Q: What does HSE06 give for AlMgNO (space group No. 29)?
A: The calculated widest gap near the Fermi level is 4.337 eV and the calculated gap between filled and empty levels is 4.337 eV.

Q: What does SCAN+rVV10 give for a 2D form of Bi<sub>2</sub>Sb<sub>2</sub>Ga<sub>2</sub>Te<sub>9</sub>?
A: The calculated widest gap near the Fermi level is 0.859 eV and the calculated gap between filled and empty levels is 0.859 eV.

Task: estimate the M05 result for N substituting for S (2-fold site) in In5As3S3 (space group Pm) (1 in 9).
Answer: calculated widest gap near the Fermi level 1.791 eV, calculated gap between filled and empty levels 1.791 eV, net spin moment of the cell 1 μB and largest spin moment on one atom 0.738 μB

Task: estimate the HSE06 result for the point defect Cd<sub>Sc</sub> (site 1 of 4) in TiHfSc<sub>4</sub>O<sub>10</sub> (space group No. 8) (1/12 substitution).
Answer: calculated widest gap near the Fermi level 2.848 eV, calculated gap between filled and empty levels 2.032 eV, net spin moment of the cell 1 μB and largest spin moment on one atom 0.543 μB